Computed values

- DySCl (P21/c): r2SCAN+rVV10 crystal density 5.28 g cm⁻³, E_compound − E_competing phases -2 meV per atom
- NiAgIn4 (P4/mmm): DFT-r2SCAN crystal density 8.02 g cm⁻³, E_compound − E_competing phases 9 meV per atom, E_coh 2.97 eV per atom, Fermi-level density of states 0.36 per eV per atom
- Cu8Be15Ga8AlTe32 (P-4): HSEsol crystal density 5.60 g cm⁻³, E_compound − E_competing phases 38 meV per atom
- Cu2InGaTe4 (I-4): r2SCAN+rVV10 crystal density 6.02 g cm⁻³, E_compound − E_competing phases 4 meV per atom, E_coh 3.32 eV per atom
- ZnIn2SnP4 (I-4): DFT-r2SCAN crystal density 4.62 g cm⁻³, E_compound − E_competing phases 3 meV per atom, E_coh 3.21 eV per atom
- Sc2NiSi3 (P6/mmm): DFT-r2SCAN crystal density 3.97 g cm⁻³, E_compound − E_competing phases 38 meV per atom, E_coh 5.22 eV per atom, Fermi-level density of states 0.40 per eV per atom
- orthorhombic iron tetraboride: DFT-r2SCAN crystal density 4.63 g cm⁻³, E_compound − E_competing phases 14 meV per atom, E_coh 5.98 eV per atom, Fermi-level density of states 0.29 per eV per atom
- Nb4Zn2C (Fd-3m): DFT-r2SCAN crystal density 8.17 g cm⁻³, E_compound − E_competing phases 74 meV per atom, E_coh 5.47 eV per atom, Fermi-level density of states 0.55 per eV per atom
- Ca2CoTeO6 (P21/c): r2SCAN+U crystal density 5.11 g cm⁻³, E_compound − E_competing phases -16 meV per atom
- MnFe3Al4 (P4/mmm), no spin: DFT-r2SCAN crystal density 5.90 g cm⁻³, E_coh 3.96 eV per atom, Fermi-level density of states 1.382 per eV per atom
- Mg2CdTeSe2 (Cmc21): r2SCAN+rVV10 crystal density 4.28 g cm⁻³, E_compound − E_competing phases 57 meV per atom, E_coh 3.24 eV per atom
- Ca3IrSn3 (C2/m): DFT-r2SCAN crystal density 5.94 g cm⁻³, E_compound − E_competing phases -6 meV per atom, E_coh 4.00 eV per atom, Fermi-level density of states 0.47 per eV per atom
- DyNiGa2 (Cmcm): DFT-r2SCAN crystal density 8.83 g cm⁻³, E_compound − E_competing phases -20 meV per atom, Fermi-level density of states 0.36 per eV per atom
- MnRuAs4 (P2/m): DFT-r2SCAN crystal density 7.31 g cm⁻³, E_compound − E_competing phases 44 meV per atom, E_coh 3.82 eV per atom, Fermi-level density of states 0.42 per eV per atom
- Y3Ni4Si4 (Immm): DFT-r2SCAN crystal density 5.61 g cm⁻³, E_compound − E_competing phases 0 meV per atom, E_coh 5.37 eV per atom, Fermi-level density of states 0.61 per eV per atom
- Cd7ZnTe8 (F-43m): r2SCAN+rVV10 crystal density 5.76 g cm⁻³, E_compound − E_competing phases 7 meV per atom, E_coh 2.45 eV per atom
- CoNiGa2 (P4/mmm), no spin: DFT-r2SCAN crystal density 9.09 g cm⁻³, E_coh 4.02 eV per atom, Fermi-level density of states 0.414 per eV per atom
- LuBi2O4Cl (P4/mmm): DFT-r2SCAN crystal density 8.76 g cm⁻³, E_compound − E_competing phases -56 meV per atom, E_coh 4.90 eV per atom
- Ba15PdHf16O48 (Imm2): DFT-PBEsol crystal density 8.42 g cm⁻³, E_compound − E_competing phases 29 meV per atom
- LiBe4P3 (R-3m): DFT-r2SCAN crystal density 2.12 g cm⁻³, E_compound − E_competing phases 15 meV per atom, E_coh 3.81 eV per atom
- D0a NbPt3: r2SCAN+rVV10 crystal density 18.18 g cm⁻³, E_compound − E_competing phases -79 meV per atom, E_coh 7.01 eV per atom, Fermi-level density of states 0.57 per eV per atom
- hexagonal perovskite Ba3MgIr2O9: DFT-r2SCAN crystal density 7.77 g cm⁻³, E_compound − E_competing phases 1 meV per atom, E_coh 5.31 eV per atom, Fermi-level density of states 0.30 per eV per atom
- Mn2CoAl (F-43m): DFT-r2SCAN crystal density 6.54 g cm⁻³, E_compound − E_competing phases 29 meV per atom, E_coh 3.98 eV per atom, Fermi-level density of states 0.23 per eV per atom
- NaLiAu2Ge2 (Pmn21): DFT-r2SCAN crystal density 8.24 g cm⁻³, E_compound − E_competing phases 54 meV per atom, E_coh 3.17 eV per atom, Fermi-level density of states 0.23 per eV per atom